Computed values

r²SCAN+rVV10 predicts that H2 adsorbed on a full inhibitor layer of acetylacetone (enol) (bound by Hacac + OH* → C5H7O2* + H2O; 3.6 per nm²) on a-Al₂O₃ with an OH site density of 7.2 sites/nm² (surface cell area 1.11 nm²) (remark: one patch of a glass that a learned potential made; the slab has a lower form) has an adsorption-induced dipole moment per cell, positive if its positive end points away from the surface of 0.00 e Å, a ZPE correction to E_ads of 0.08 eV and a harmonic adsorption entropy at 250 °C and 1 bar of -88 J/(mol K).

r²SCAN+rVV10 predicts that tricarbonyl(trimethylenemethane)ruthenium adsorbed on TiN(111) capped by 1 ML O in the next-layer N positions, with one in three O bearing H (surface cell area 0.93 nm²) has an adsorption-induced dipole moment per cell, positive if its positive end points away from the surface of 0.08 e Å, a work function change ΔΦ on adsorption of -0.15 eV, a ZPE correction to E_ads of 0.02 eV and a harmonic adsorption entropy at 250 °C and 1 bar of -177 J/(mol K).

r²SCAN+rVV10 gives acetic acid adsorbed on bare W(110) (1.13 nm² cell) (remark: the adsorbed molecule has a nearly broken bond) an adsorption-induced dipole moment per cell, positive if its positive end points away from the surface of 0.40 e Å, a work function change ΔΦ on adsorption of -0.66 eV, a ZPE correction to E_ads of -0.01 eV and a harmonic adsorption entropy at 250 °C and 1 bar of -204 J/(mol K).

r²SCAN+rVV10 gives tricarbonyl(2,3-dimethylbutadiene)ruthenium adsorbed on amorphous Si3N4 with 4.3 NH2 and 4.3 NH per nm² (1.16 nm² cell) (remark: one patch of a glass that a learned potential made; the slab has a lower form) an adsorption-induced dipole moment per cell, positive if its positive end points away from the surface of -0.20 e Å, a ZPE correction to E_ads of 0.01 eV and a harmonic adsorption entropy at 250 °C and 1 bar of -191 J/(mol K).

r²SCAN+rVV10 predicts that butanethiol adsorbed on a-SiO₂ with 4.1 F/nm² (surface cell area 1.45 nm²) (remark: one patch of a glass that a learned potential made; the slab has a lower form) has an adsorption-induced dipole moment per cell, positive if its positive end points away from the surface of 0.11 e Å, a ZPE correction to E_ads of 0.03 eV and a harmonic adsorption entropy at 250 °C and 1 bar of -170 J/(mol K).

r²SCAN+rVV10 predicts that bis(cyclopentadienyl)nickel adsorbed on clean (0001) surface of ruthenium (surface cell area 1.01 nm²) (remark: crowded by its periodic images; the adsorbed molecule has a nearly broken bond) has an adsorption-induced dipole moment per cell, positive if its positive end points away from the surface of 0.79 e Å, a work function change ΔΦ on adsorption of -1.46 eV, a ZPE correction to E_ads of -0.15 eV and a harmonic adsorption entropy at 250 °C and 1 bar of -204 J/(mol K).

r²SCAN+rVV10 gives tetrakis(ethylmethylamido)hafnium adsorbed on amorphous Si2N2O with 1.7 NH2, 3.4 OH and 3.4 NH per nm² (1.18 nm² cell) (remark: crowded by its periodic images; one patch of a glass that a learned potential made; the slab has a lower form) an adsorption-induced dipole moment per cell, positive if its positive end points away from the surface of 0.25 e Å, a ZPE correction to E_ads of 0.11 eV and a harmonic adsorption entropy at 250 °C and 1 bar of -279 J/(mol K).

r²SCAN+rVV10 predicts that butanethiol adsorbed on 4H-SiC(0001), with one OH on each top Si atom (0.98 nm² cell) (remark: on the hexagonally stacked one of this polytype's two terraces) has an adsorption-induced dipole moment per cell, positive if its positive end points away from the surface of -0.06 e Å, a ZPE correction to E_ads of 0.04 eV and a harmonic adsorption entropy at 250 °C and 1 bar of -171 J/(mol K).